Calculated properties

Crystal, Space group, System, Method, Remark, Result
GaN capped with Si₃N₄ on its polar surfaces, -, Ga atom (bonded to 1 H at 1.80 Å and 4 N at 1.98 to 2.03 Å; bonded to the added H; 4.0 Å into the GaN from the interface at the N face (000-1) of GaN) at interstitial H (charge -1; 4.7 Å into the GaN from the interface at the N face (000-1) of GaN) in a stack, HSE, one small model of the interface, intrinsic-atomic-orbital (IAO) charge of Ga (ground state) 0.81 e
a-InGaZnO (In:Ga:Zn = 2:1:3), -, "O atom (bonded to 2 In and 2 Zn; to 1 In and 2 Zn without the defect; 2.99 Å from the defect) at an O vacancy (charge 0; the missing O was bonded to 1 In and 3 Zn; nearest metals In at 1.4 Å, Zn at 1.9 Å, Zn at 2.0 Å, Zn at 2.2 Å and Zn at 3.2 Å)", LAK on r2SCAN geometries, such values missed their lab check; a learned potential made the glass, quadrupole coupling C_Q of ¹⁷O 4.15 MHz
low quartz (SiO₂), -, "tin–arsenic complex (Sn_Si–As_Si), charge 0, spin 1/2, about C1 symmetry, nucleus: Si with 4 O at 1.61 to 1.62 Å, 3.15 Å from the atom with the most spin", DD-PBE0 on HSE06 geometries, this charge is never the stable one, net spin on the atom (in its Voronoi cell) 0.009 electrons
zinc-blende InP, F-43m, "Ti on In's site, charge +1", PBEsol (partly with r2SCAN force constants) + T-matrix, not checked against measurements; the defect's scattering is probably a little low; a charged defect's resonance can depend on the cell's size, "lowest resonant phonon-scattering frequency (sharp or broad, from the scattering phase shifts) 2.8 THz"
hafnium zirconium oxide HfZrO₄, No. 7, "tungsten–magnesium complex (W_Hf–Mg_Hf), polar orthorhombic phase, Hf and Zr in alternate (001) planes, charge -2, spin 1, about C1 symmetry, nucleus: Zr with 7 O at 2.03 to 2.26 Å, 3.4 Å from the atom with the most spin", r2SCAN on HSE06 geometries, hardly checked against measurements for such a metal; the isotropic part is numerically unsure by about 3 MHz; the isotropic part lacks core polarization; in a test radical the isotropic part was over 25% off the all-electron value, isotropic ⁹¹Zr hyperfine coupling a -6.98 MHz
the gas-phase dissociation Te(NEt2)(OH)⁻ → Te(NEt2) + OH⁻, -, -, ωB97M-V//ωB97X-D3(BJ), not checked against measurements, dissociation energy at 0 K 1.62 eV
ferroelectric orthorhombic HfO₂, -, "scandium–fluorine complex (Sc_Hf–F_O), charge -1, spin 1/2, on the O site with 3 Hf at a mean 2.10 Å, about C1 symmetry, nucleus: Sc with 6 O at 2.11 to 2.36 Å and 1 F at 2.14 Å, part of the defect, 3.89 Å from the atom with the most spin", PBEsol on HSE06 geometries, transition-metal guests' couplings missed their lab check; this charge is never the stable one; the electron may be partly the host's own, isotropic ⁴⁵Sc hyperfine coupling a -2.36 MHz; axial ⁴⁵Sc hyperfine coupling b (A∥ = a + 2b) -0.97 MHz
a single Au adatom on Ti(0001) under 3% of biaxial compression, -, -, RPBE, not checked against measurements; the program warned about an electronic state; the clean slab's structure differs between functionals, hopping diffusion barrier in the easiest direction 0.069 eV
rhombohedral LaAlO3, R-3c, interstitial Zn, G0W0 from r2SCAN + r2SCAN relaxation energies, a lower state may be missing; r2SCAN misplaces the host's 4f levels; the host's gap may be too narrow; not converged with the cell's size; not checked against measurements, transition level above valence band (+2/+1) 4.69 eV
germanium vacancy close to the Ge(001)/SiO₂ interface, -, "site with 4 bonded Ge neighbours, 2.0 Å into Ge from interface 1", HSE, one site in one model, "net spin moment (charge state -1) 1 μB; shortest distance across the vacancy, Ge-Ge (charge state -1) 2.99 Å; largest Hirshfeld spin of one atom, on Ge (charge state -1) 0.42 μB"
amorphous In-Ga oxide (In:Ga = 1:2), -, "O atom (bonded to 3 Ga at 1.83 to 1.93 Å), defect-free, quenched sample 3", LAK on r2SCAN geometries, such values missed their lab check; a learned potential made the glass, quadrupole coupling C_Q of ¹⁷O 6.03 MHz
surface-hydroxylated (0001) α-Al₂O₃ (areal density of bridging OH = 15.3 nm⁻²), -, "C atom (in a molecule with no bond to the surface; bonded to 2 H, O and C) of intact adsorbed BuOH, coverage 0.73 × 10¹⁴ cm⁻²", r2SCAN ΔSCF on r2SCAN+rVV10 geometries, -, "core-level C 1s binding energy (from the vacuum level of the adsorbate-free surface, calibrated to one measured line) 291.04 eV"
Cu, No. 225, "ordered alloy with Te substituting for 1 of 16 Cu atoms, neutral Cu₁₅Te cell of space group Im-3m, uniaxial tension along [110], other stress components relaxed", RPBE, -, true tensile stress (at 10% tensile strain) 2.92 GPa
amorphous In-Ga-Zn oxide (In:Ga:Zn = 1:4:1), -, "O atom (bonded to 1 In, 2 Ga and 1 Zn at 1.97 to 2.23 Å), defect-free, quenched sample 3", LAK on r2SCAN geometries, such values missed their lab check; a learned potential made the glass, quadrupole coupling C_Q of ¹⁷O 1.67 MHz
Cl diffusion along the Σ5 (210)[001] symmetric tilt grain boundary in fcc Ir, -, -, GGA-PBEsol, the same calculation in r2SCAN missed its lab check, "activation energy including any defect formation (along [001]) 1.66 eV; activation energy including any defect formation (along [1-20]) 2.57 eV; activation energy in the easiest direction minus the bulk's -1.81 eV; activation energy in the easiest direction minus the bulk's, plus the segregation energy -3.66 eV"
amorphous In-Zn oxide (In:Zn = 2:1), -, "O atom (bonded to 4 In at 2.08 to 2.31 Å), defect-free, quenched sample 8", r2SCAN with semicore states, such values missed their lab check; a learned potential made the glass, quadrupole coupling C_Q of ¹⁷O -2.92 MHz
gas-phase dissociative ionization e⁻ + Y(NH2)(NMe2)2 → Y(NH2)(NMe2) + NMe2⁺ (rearranged) + 2 e⁻, -, -, B2GP-PLYP-D3(BJ)//ωB97X-D3(BJ), not checked against measurements, thermochemical threshold energy at 0 K 9.34 eV
the reactant complex of the gas-phase ligand exchange MoF5 + SiH2Cl2 → MoHF4 + SiHCl2F, -, doublet, ωB97M-V//ωB97X-D3(BJ), not checked against measurements, enthalpy at 298 K relative to the separated reactants -32.2 kJ/mol
bixbyite In₂O₃, No. 206, "tin–nitrogen complex (Sn_In–N_O), lowest formation energy configuration for each q", r²SCAN, the supercell may bias an open shell's anisotropy; not checked against measurements, "slope of the formation energy with tensile biaxial strain in the (001) plane (charge +1, Fermi level at the valence band top, minimum over orientations) -24 meV/%; slope of the formation energy with tensile biaxial strain in the (001) plane (charge +1, Fermi level at the valence band top, maximum over orientations) 29 meV/%; slope of the formation energy with tensile strain under uniaxial stress along [110] (charge +1, Fermi level at the valence band top, minimum over orientations) -11 meV/%; slope of the formation energy with tensile strain under uniaxial stress along [110] (charge +1, Fermi level at the valence band top, maximum over orientations) 16 meV/%"
amorphous gallium-zinc oxide (1:1 Ga:Zn), -, "Ga atom (bonded to 4 O; 3.66 Å from the defect) at interstitial H (charge -1; as a hydroxyl; nearest metals Zn at 2.4 Å, Ga at 2.4 Å, Zn at 2.4 Å, Zn at 2.6 Å and Ga at 3.2 Å)", r²SCAN, "not checked against measurements; a learned potential made the glass; metals trap two of the electrons; includes a lasting rearrangement of the glass; without the cell's charged background, about 0.2 eV higher per unit of positive charge; with the core hole its sign may differ", initial-state Ga 1s binding-energy shift (relative to its element's mean in the defect-free film) -0.24 eV; initial-state Ga 1s binding-energy shift (relative to the same atom without the defect) -0.04 eV
amorphous In-Ga-Zn oxide (In:Ga:Zn = 3:1:1), -, "In atom (bonded to 6 O; 3.29 Å from the defect) at interstitial H (charge -1; as a hydroxyl; nearest metals In at 2.4 Å, In at 2.7 Å, In at 2.7 Å, In at 3.0 Å and Ga at 3.2 Å)", HSE06 on r2SCAN geometries, "such values missed their lab check, which had only other elements; a learned potential made the glass; the structure isn't a minimum in HSE06; it may ionize in a larger cell; metals trap two of the electrons, and in HSE06 such forms are almost never as stable as charge +1", quadrupole coupling C_Q of ¹¹⁵In -279 MHz
Ni2Si, Pnma, "free-standing 0.92 nm thick (010) film, 5 atomic layers, 300 K, current along [001]", RPBE on rescaled r2SCAN geometries, not checked against measurements, ballistic conductance per width 7.05 G₀/nm; ballistic conductance per cross-sectional area 0.580 ×10¹⁵ S/m²; ratio to the bulk's ballistic conductance per area 0.984; ratio to the bulk's conductivity (at the same constant relaxation time) 0.688
F-43m SiGe with [Be_Ge] = 1.5×10²¹ cm⁻³ (6.25% of Ge sites), -, "ordered alloy, periodically repeated neutral dopants, lattice constants fixed at the undoped r2SCAN values, no SOC", TASK on r2SCAN geometries, the same calculation in HSE06 missed its lab check, optical effective mass (undoped host with as many holes in rigid bands) 0.364 m_e; unscreened plasma energy (undoped host with as many holes in rigid bands) 3.33 eV
bare β-Mo₂N(001), -, "ordered monolayer of the amine C6H7N (R-NH2 → RNH2*, R = phenyl), 2-molecule cell, 3.69 molecules/nm²", BEEF-vdW on rev-vdW-DF2 geometries, "not checked against measurements; r2SCAN+rVV10's magnetism here may be an artefact; the uncoated surface has a lower, rebuilt form; a ring has leant over, and binds through its carbons", "reaction energy per molecule (from the uncoated surface and the gas, negative if favourable) -0.72 eV"
"CaTiO₃/CaHfO₃ superlattice (perovskite structure, (110) orientation)", -, "1 and 1 cation planes alternating, σ = 0, space group P21/c, pseudocubic a ≤ b, monodomain, T = 0 K, strain held fixed", GGA-PBEsol, the same calculation in r2SCAN+rVV10 missed its lab check; r2SCAN+rVV10 overestimates undoped CaTiO3's permittivity, mean static permittivity 32.8; static permittivity normal to the layers 35.1; static permittivity along a 35.5; static permittivity along b 36.5; static permittivity along c 26.5
4H-SiC, No. 186, "silicon–magnesium complex (Si_C–Mg_Si), 4H polytype, charge +1, spin 1/2, on the hexagonal site of Si and the quasi-cubic site of C, about Cs symmetry, nucleus: Si with 3 Si at 2.30 to 2.47 Å, 2 C at 2.31 to 2.33 Å and 1 Mg at 2.46 Å, part of the defect and with the most spin", HSE, this charge is never the stable one, net spin on the atom (in its Voronoi cell) 0.182 electrons; net s spin on the atom (in its PAW sphere) -0.005 electrons; net p spin on the atom (in its PAW sphere) 0.053 electrons; net d spin on the atom (in its PAW sphere) 0.025 electrons
gas-phase protolysis V(N(CH₃)₂)4 + HCOOH → V(N(CH₃)₂)3(HCOO) + HN(CH₃)₂, -, -, transition-state theory with Eckart tunneling on PW6B95-D3(BJ)//ωB97X-D3(BJ), "the same calculation in ωB97M-V missed its lab check on rates; overstated, as the saddle lies below the reactants", "log10 of the rate constant in cm³ molecule⁻¹ s⁻¹ (100 °C, high-pressure limit) -11.9; log10 of the rate constant in cm³ molecule⁻¹ s⁻¹ (200 °C, high-pressure limit) -12.6; log10 of the rate constant in cm³ molecule⁻¹ s⁻¹ (300 °C, high-pressure limit) -13.0; log10 of the rate constant in cm³ molecule⁻¹ s⁻¹ (400 °C, high-pressure limit) -13.3"
amorphous gallium-zinc oxide (1:2 Ga:Zn), -, "Ga atom (bonded to 4 O; 2.89 Å from the defect) at interstitial H (charge -1; as a hydroxyl; nearest metals Zn at 2.2 Å, Zn at 2.4 Å, Zn at 2.4 Å, Zn at 2.4 Å and Zn at 2.7 Å)", LAK on r2SCAN geometries, "such values missed their lab check; a learned potential made the glass; metals trap two of the electrons, and in HSE06 such forms are almost never as stable as charge +1; includes a lasting rearrangement of the glass", quadrupole coupling C_Q of ⁷¹Ga 15.6 MHz
amorphous indium-gallium oxide (1:1 In:Ga), -, "O atom (bonded to 2 In and 1 Ga at 1.84 to 2.12 Å), defect-free quenched configuration #8", r2SCAN with semicore states, such values missed their lab check; a learned potential made the glass, quadrupole coupling C_Q of ¹⁷O 3.75 MHz
rhombohedral BaTiO₃, -, manganese substitutional on barium (Mn_Ba), r2SCAN with HSE06 band edges, this method missed its lab check on levels, zero phonon line (electron capture at charge +2) 3.16 eV; relaxation energy (electron capture at charge +2) 2.22 eV; mean phonon energy (electron capture at charge +2) 51 meV; classical barrier to nonradiative capture (electron capture at charge +2) 0.10 eV; emission width at 300 K (electron capture at charge +2) 0.91 eV
H_i near Al₂O₃/As-terminated GaAs(001), -, "8.8 Å into the GaAs from interface 1, the upper As-terminated (001) face of GaAs against Al2O3, bonded to 1 As + 1 Ga at charge +1, bonded to 1 Ga at charge -1", TASK, one site in one model; the same calculation in HSE06 missed its lab check, transition level above valence band of GaAs (+1/-1) 0.72 eV
Ge(111):H with one H on every atop site, -, "band of the Ge-H stretch of GeH bonded to three Ge (the lower in wavenumber of 2 such; 2 modes per cell) at the reacting site after the step Ge-H* + SiMe3(NMe2) → Ge-SiMe3* + HNMe2, cell area 1.2 nm²", GGA-PBEsol, not checked against measurements; the product may have lower forms, "infrared intensity (per cell, field normal to the surface) 33 km/mol"